Calculated properties

Cs5RbCl2Br4 in C2/m | DFT-r2SCAN | mean electron mass: 0.40 electron masses
BaGaAlSe4 in P4/nbm | MS0 | calculated band gap: 2.40 eV
MnP-type palladium monosilicide in Pnma, under biaxial strain of -1.2% in the (100) plane | DFT-HSE06 (remark: doubtful) | energy relative to the unstrained cell: 4.078 meV/atom
Hf3VC4 in Pmmm, constrained to the Hf3TaC4 lattice | DFT-PBEsol | density of states within about 0.2 eV of the Fermi level: 0.328 states/eV per atom
Na2HgSiS4 in I-42m, -4.5% uniaxial strain along [110], other dimensions held | PET-OMAD-S (machine-learned potential) (remark: without LO-TO splitting) | top optical phonon: 549 cm⁻¹
Sc3Al4Ge2 in P-62m | DFT-r2SCAN | density: 3.993 g/cm³ | mean distance to the nearest neighbour: 2.656 Å | lattice constant a: 6.867 Å | lattice constant c: 3.952 Å | mean distance from the Sc site to its 11 nearest neighbours: 2.992 Å
In2H2O2SeS in Pm | DFT-HSE06 | calculated band gap: 1.96 eV
zirconium monocarbide in P6/mmm | LAK | density of states within about 0.2 eV of the Fermi level: 0.412 states/eV per atom
NiCu3Mg2 in P-3m1 | DFT-HSE06 | calculated band gap: 0.00 eV
TiMo3S6Te2 in P3m1 | DFT-r2SCAN | density of states within about 0.4 eV of the Fermi level: 0.173 states/eV per atom
LaRh2NiB in P4/mmm | r²SCAN+rVV10 | density of states within about 0.2 eV of the Fermi level: 0.161 states/eV per atom
Ca2RuH6 in Fm-3m, on the lattice of Sr2RuH6 | DFT-PBEsol | mean distance to the nearest neighbour: 1.927 Å | mean distance from the Ca site to its 12 nearest neighbours: 2.665 Å
TiCr5Se6 in P-31m | DFT-r2SCAN (remark: doubtful) | net moment: 1.50 μB per atom
TaRh in P4/mmm | DFT-PBEsol | lowest optical phonon at the zone centre (negative if imaginary): 139.1 cm⁻¹ | resistivity from phonons at 300 K (in the basal plane): 13.18 μΩ cm | resistivity from phonons at 300 K (along c): 11.55 μΩ cm | electron-phonon coupling constant λ: 0.657 | electrons' mean free path at 300 K: 6.131 nm
MnAu2 in Immm | DFT-HSE06 | volume: 17.1 Å³ per atom
Au2Ga2Te3Se in C2 | DFT-r2SCAN | highest zone-centre vibration of the computed cell: 215.4 cm⁻¹